First-principles data

Compound & Space group & Method & Result \\
\hline
Zr7N8 & P-1 & DFT-r2SCAN & absorption of a small sphere in water (400 to 700 nm) 33 μm²/μm³; absorption of a small sphere in water (700 to 1350 nm) 6.9 μm²/μm³ \\
Y$_5$Rh$_6$Zn & Immm & DFT-r2SCAN & volume 18.8 Å³ per atom \\